DFT results

compound, space group, case, theory, remark, result
hexagonal Rh, P63/mmc, -, r²SCAN, -, density of states within about 0.4 eV of the Fermi level 1.429 states/eV per atom
monoclinic Ba2Ge4Ni5, C2/m, -, PBEsol, -, density of states within about 0.4 eV of the Fermi level 0.592 states/eV per atom
orthorhombic HgSe4TeZn4, Imm2, "(100) facet, thickness t = 4.2 Å", r2SCAN+D4, -, electron affinity 3.72 eV
rhombohedral CdP2S6Sn, R-3, "two-dimensional (2D) nanosheet, 3-layer slab", PET-OMAD-S (machine-learned potential), doubtful: it includes the strain energy of another functional's geometry, cleavage energy 0.03 J/m2
orthorhombic GeO4Si, C2221, "(110) facet, thickness t = 15.0 Å", PBE, -, electron affinity 4.29 eV
trigonal Mg2O3Zn, P-3m1, "N on the O site (NO) (next to 3 Mg and 3 Zn), +3% (0001) biaxial strain ({111} of the parent cubic lattice), 1 out of 12 replaced", HSE03, -, computed widest gap near the Fermi level 3.019 eV; computed gap between filled and empty levels 0.000 eV; net spin moment of the cell 1 μB; largest spin moment on one atom 0.466 μB
lautite (AsCuS), -, "(001) facet, thickness t = 5.4 Å", PBEsol, -, work function 4.73 eV
BaSi, -, "(100) film, about 8 Å thick, with Ca for the outermost Ba", PBE, -, mean distance to the nearest neighbour 2.824 Å; height between the outermost atoms 4.655 Å; distance from a replaced site to the nearest atom of the rest of the film 3.070 Å